Simulation summary

| Compound | Space group | Case | Functional | Remark | Result |
|---|---|---|---|---|---|
| wurtzite AlN | P63mc | P on N's site, charge +4 | DFT (r2SCAN) | such values missed their lab check; metastable, as the same atoms form a lower defect; an unsure alignment | initial-state N 1s core-level binding energy shift relative to the pristine crystal for an atom 2.2 Å from the defect center 3.42 eV; initial-state N 1s core-level binding energy shift relative to the pristine crystal for an atom 2.4 Å from the defect center 3.73 eV; initial-state N 1s core-level binding energy shift relative to the pristine crystal for an atom 3.0 Å from the defect center 1.49 eV; initial-state contribution to the N 1s XPS binding-energy shift from the pristine crystal, averaged over 2 atoms 3.1 Å from the defect centre 1.54 eV; initial-state N 1s core-level binding energy shift relative to the pristine crystal for an atom 3.3 Å from the defect center 1.87 eV; initial-state N 1s core-level binding energy shift relative to the pristine crystal for an atom 3.4 Å from the defect center 1.73 eV |
| hexagonal BN | - | aluminum-boron pair (Al_{B}–B_{N}), experimental lattice constants, q = +2 | DFT (r2SCAN) | such values missed their lab check | N 1s binding energy shift from the defect-free crystal in the initial-state approximation, for one atom 1.7 Å from the defect centre (lower value of 2 site types at this distance) 2.36 eV; initial-state N 1s core-level shift (CLS, binding-energy scale) from pristine bulk for one atom in the shell 1.7 Å from the defect center, higher in value of the shell's 2 site classes 2.74 eV; initial-state N 1s core-level binding energy shift relative to the pristine crystal for an atom 2.6 Å from the defect center 1.75 eV; initial-state N 1s core-level binding energy shift relative to the pristine crystal for an atom 2.7 Å from the defect center 3.31 eV; initial-state N 1s core-level binding energy shift relative to the pristine crystal for an atom 3.0 Å from the defect center 2.94 eV; initial-state N 1s core-level binding energy shift relative to the pristine crystal for an atom 3.2 Å from the defect center 1.70 eV |